## Ba2Sr2HfZr3O12 (space group P-1)
MACE-MPA-0+D3(BJ) (machine-learned potential) results
shear modulus (Hill average): 82.23 GPa
Young's modulus (Hill average): 209.1 GPa
highest zone-centre vibration of the computed cell: 768.5 cm⁻¹
energy of mixing from BaSrHf2O6 and BaSrZr2O6 in the Cmcm structure: 0.736 meV/atom
Poisson's ratio (Hill average): 0.272
longitudinal speed of sound in a polycrystal: 6.479 km/s

## platinum ditelluride (PtTe2), film with its surfaces parallel to the (10-10) planes, thickness ~10 Å, Se replacing the outermost Te atoms
DFT (PBE) results
density of states within about 0.2 eV of the Fermi level: 0.629 states/eV per atom

## NaAlTe2 (space group Amm2), neutral Al-on-Na antisite, 36-atom cell
PBE+D3(BJ) results
density of states within about 0.4 eV of the Fermi level: 0.291 states/eV per atom

## GeSb2Te4 (space group R-3m)
rev-vdW-DF2 results
density of states within about 0.4 eV of the Fermi level: 0.442 states/eV per atom